First-principles data

Within PET-OMAD-S (machine-learned potential), Ge2Si3 (C2/m) (-1.2% biaxial strain in the (001) plane) is found to have a volume of 20.7 Å³ per atom.